DFT results

Formula & Space group & Case & Theory & ΔH$_{f}$ [eV/atom] \\
\hline
LaN$_{2}$ & C2/c, no. 15 & - & rev-vdW-DF2 & -1.1 \\
V$_{5}$SiC$_{2}$ & Immm, no. 71 & - & r2SCAN & -0.5 \\
Ba3Pd6In5 & Immm & - & r2SCAN & -0.7 \\
LaFeSi & P4/nmm, no. 129 & - & revTPSS & -0.6 \\
YbPd3 & Pm-3m & - & r2SCAN & -0.7 \\
Li$_{2}$CdSn$_{3}$S$_{8}$ & R-3m, no. 166 & no spin & r2SCAN & -0.8 \\
Tc$_{2}$Fe$_{3}$Ga$_{3}$ & Immm, no. 71 & - & r2SCAN & 0.0 \\
Na4SnGe2S6 & C2 & - & HSE06 & -0.9 \\
Bi2In4O9 & Pbam & - & r2SCAN & -1.6 \\
MnV2O5 & Cmcm & - & r2SCAN+U & -2.4 \\
ZrNi$_{2}$Zn$_{3}$ & P6/mmm, no. 191 & - & r2SCAN & -0.4 \\
AgCu$_{2}$PS$_{4}$ & I-4, no. 82 & - & r2SCAN & -0.3 \\
Y$_{5}$CuPb$_{3}$ & P6$_{3}$/mcm, no. 193 & - & r2SCAN & -0.7 \\
Y$_{3}$Mg$_{2}$Zn$_{9}$ & Immm, no. 71 & - & r2SCAN+rVV10 & -0.4 \\
Pd$_{4}$Au$_{3}$Ga & I4/mmm, no. 139 & - & r2SCAN+rVV10 & -0.3 \\
Ti$_{2}$CN & Imma, no. 74 & - & PBEsol & -1.4 \\
Nb$_{4}$ZnSi & P4/mcc, no. 124 & - & r2SCAN & -0.3 \\
ScCrAsO$_{6}$ & Cc, no. 9 & - & r2SCAN+U & -2.3 \\
AgZn$_{2}$GaS$_{4}$ & I-4, no. 82 & - & r2SCAN+rVV10 & -0.8 \\
Fe7Ni3 & C2/m & - & r2SCAN & 0.0 \\
brownmillerite Sr$_{2}$In$_{2}$O$_{5}$ & Ima2, no. 46 & - & r2SCAN+rVV10 & -2.4 \\
BeSiAsP & I2$_{1}$2$_{1}$2$_{1}$, no. 24 & - & r2SCAN & -0.4 \\
alpha-Y$_{2}$TiO$_{5}$ & - & - & r2SCAN+rVV10 & -3.8 \\
Mg$_{4}$HgS$_{5}$ & Cmc2$_{1}$, no. 36 & - & r2SCAN & -1.4 \\